Calculated properties

| crystal | case | functional | remark | result |
|---|---|---|---|---|
| hydroxylated monoclinic HfO₂(1̄11) slab with a terminal OH density of 2.3 nm⁻² and a bridging OH density of 2.3 nm⁻² | MoO2Cl2 adsorbed, 1.31 nm² cell | r2SCAN+rVV10 | - | change in the cell's dipole moment on adsorption (positive if its positive end points outward) -0.36 e Å; zero-point correction to the adsorption energy 0.05 eV; harmonic entropy of adsorption (250 °C, 1 bar) -200 J/(mol K) |
| a-Al₂O₃ (7.2 OH/nm²) | WCl5 adsorbed, 1.11 nm² cell | r2SCAN+rVV10 | includes a surface proton's move; one patch of a glass that a learned potential made; the adsorbed molecule has a nearly broken bond; the slab has a lower form | change in the cell's dipole moment on adsorption (positive if its positive end points outward) -0.91 e Å; zero-point correction to the adsorption energy 0.07 eV; harmonic entropy of adsorption (250 °C, 1 bar) -211 J/(mol K) |
| bare Ru(0001) | ethanol adsorbed, 1.01 nm² cell | r2SCAN+rVV10 | - | change in the cell's dipole moment on adsorption (positive if its positive end points outward) 0.52 e Å; change in work function on adsorption -0.93 eV; zero-point correction to the adsorption energy 0.01 eV; harmonic entropy of adsorption (250 °C, 1 bar) -155 J/(mol K) |
| clean W(110) | bis(acetylacetonato)dicarbonylruthenium adsorbed, 1.48 nm² cell | r2SCAN+rVV10 | crowded by its periodic images; the adsorbed molecule has a nearly broken bond | change in the cell's dipole moment on adsorption (positive if its positive end points outward) 1.06 e Å; change in work function on adsorption -1.29 eV; zero-point correction to the adsorption energy -0.24 eV; harmonic entropy of adsorption (250 °C, 1 bar) -284 J/(mol K) |
| amorphous WO₃ with an OH density of 4.1 nm⁻², as a model of native W oxide | tricarbonyl(trimethylenemethane)ruthenium adsorbed, 1.46 nm² cell | r2SCAN+rVV10 | one patch of a glass that a learned potential made | change in the cell's dipole moment on adsorption (positive if its positive end points outward) 0.06 e Å; zero-point correction to the adsorption energy 0.02 eV; harmonic entropy of adsorption (250 °C, 1 bar) -176 J/(mol K) |
| amorphous Si₃N₄ substrate (NH₂ density 4.3/nm², NH density 4.3/nm²) after HF-eliminating chemisorption of the MoF₆ precursor on N-H* to give N-MoF₅* | H2 adsorbed, 1.16 nm² cell | r2SCAN+rVV10 | one patch of a glass that a learned potential made; the precursor's own reaction is doubtful; the slab has a lower form | change in the cell's dipole moment on adsorption (positive if its positive end points outward) 0.00 e Å; zero-point correction to the adsorption energy 0.05 eV; harmonic entropy of adsorption (250 °C, 1 bar) -69 J/(mol K) |
| a-SiO₂ (4.1 OH/nm²) | Mo(C6H6)2 adsorbed, 1.45 nm² cell | r2SCAN+rVV10 | one patch of a glass that a learned potential made; the slab has a lower form | change in the cell's dipole moment on adsorption (positive if its positive end points outward) 0.28 e Å; zero-point correction to the adsorption energy 0.06 eV; harmonic entropy of adsorption (250 °C, 1 bar) -168 J/(mol K) |
| amorphous MoO3 with 4.1 OH per nm² (a model of molybdenum's native oxide), carrying the product of Mo(CO)6 → Mo(CO)5* + CO | H2 adsorbed, 1.46 nm² cell | r2SCAN+rVV10 | one patch of a glass that a learned potential made; the precursor's own reaction is doubtful | change in the cell's dipole moment on adsorption (positive if its positive end points outward) 0.01 e Å; zero-point correction to the adsorption energy 0.07 eV; harmonic entropy of adsorption (250 °C, 1 bar) -83 J/(mol K) |